Simulation summary

Within r2SCAN meta-GGA, MnZn2Ga (space group P4/mmm) is found to have a calculated band gap of 0.00 eV. Within r2SCAN meta-GGA, the (130) surface of hafnium titanium carbide (HfTi2C) (space group Cmmm) is found to have a surface energy σ of 2.11 J/m^2.